DFT results

Crystal; Symmetry; Case; Functional; Remark; Result
CH2CH* dissociation into CH2* + CH* on ScSi(010) with a mixed Sc/Si termination (c < a < b); -; -; rev-vdW-DF2; this method missed its lab check; energy barrier for the surface reaction from the adsorbed initial state 1.62 eV
h-BN; -; beryllium on the boron site complexed with antisite nitrogen on the boron sublattice (Be_B–N_B), expt. lattice, q = 0, sym. Cs; RPBE; -; ⟨d(N–N)⟩ over 2 N neighbors of the defect N 1.368 Å
pristine Cu(110); -; recoil ejection of Cu from the surface, kick at 50° to the outward normal, random open azimuth, to the outermost Cu (tied to the surface by 7 Cu-Cu bonds), 0.72 nm² in-plane cell, 0 K; r2SCAN molecular dynamics; "this method missed its lab check on differences between elements' cohesive energies; may be off, as the trajectory didn't conserve energy well; it passes close to another atom; a weaker kick sends it skimming sideways, and might free it in the end"; "energy threshold for recoil-induced ejection (E_thr) 10.9 eV; ratio of the recoil energy threshold to the removal energy with atoms held fixed 2.56"
TaN; P-62m, no. 189; calcium diffusion by exchange with a vacancy, on the Ta sublattice, in a pair with one Ta vacancy; RPBE on r2SCAN geometries; "not checked against measurements; may not be converged with the cell's size"; impurity–vacancy binding energy (positive if attractive) -0.42 eV
amorphous indium-zinc oxide (2:1 In:Zn); -; "O atom (bonded to 4 In; 2.81 Å from the defect) at interstitial H (charge -1; as a hydroxyl; nearest metals Zn at 2.4 Å, In at 2.6 Å, In at 2.7 Å, Zn at 2.8 Å and In at 2.9 Å)"; r²SCAN; "such values missed their lab check; a learned potential made the glass; it may ionize in a larger cell; metals trap two of the electrons, and in HSE06 such forms are almost never as stable as charge +1; includes a lasting rearrangement of the glass"; "¹⁷O QCC (C_Q) -0.87 MHz; electric field gradient asymmetry parameter 0.23"
MgO; -; magnesium vacancy (V_Mg), M_tot = 2 μ_B at q = 0, M_tot = 1 μ_B at q = -1; HISS + one-dimensional multiphonon theory with HSE06 coupling; "the carrier changes its orbital on the way; from an extrapolated curve; near or past the s-wave limit, so it only shows fast capture; such values missed their lab check badly, and real capture can be far faster"; hole capture cross section by direct multiphonon emission at 300 K for the defect in charge state -1 3.7e-13 cm²
additional antimony atom in the amorphous W4N matrix; -; starting positions at the largest voids, after relaxation, mean over sites; r²SCAN; "this method missed its lab check; a learned potential made the glass; single hops understate the barrier to diffusion"; "minimum single-hop barrier 1.97 eV; E_sol at the saddle point of the easiest hop, referenced to bulk Sb 3.83 eV"
P21/c HfO2 with 6.25% of the cations replaced by Si and 6.25% by Ti; -; cell and ions relaxed to zero stress, single Hf28Si2Ti2O64 SQS cell; r2SCAN+rVV10; "not checked against measurements; a more distorted form of the stress-free monoclinic phase is lower"; mean high-frequency relative permittivity 4.63